Computed values

According to RPA, on RPBE's structures, the (110) surface of HfTi3Ru4 (Im-3m) (sites: 2) has an E_ads^RPA(CO) of -1.87 eV.

According to RPA, on RPBE's structures, the (10-10) surface of Nb3W2Si3C (P63/mcm) (sites: 2) has an E_ads^RPA(CO) of -1.32 eV.

According to RPA, on RPBE's structures, the (11-1) surface of ZrTaGa4 (C2/m) (sites: 2) has an E_ads^RPA(CO) of -1.41 eV.

According to RPA, on RPBE's structures, the (110) surface of chalcopyrite ZnSiAs2 (sites: 1) has an E_ads^RPA(CO) of -0.08 eV.

According to RPA, on RPBE's structures, the (001) surface of CaIr2Si2 (I4/mmm) (sites: 2) has an E_ads^RPA(CO) of -0.51 eV.

According to RPA, on RPBE's structures, the (0001) surface of WRu3 (P-6m2) has an E_ads^RPA(CO) of -1.46 eV.

At the RPA, on RPBE's structures level, the (10-11) surface of Pt2BiSb3 (R-3) (sites: 2) shows an E_ads^RPA(CO) of -0.59 eV.

At the RPA, on RPBE's structures level, the (001) surface of Ca4NiAu7 (P1) (sites: 2) shows an E_ads^RPA(CO) of -0.22 eV.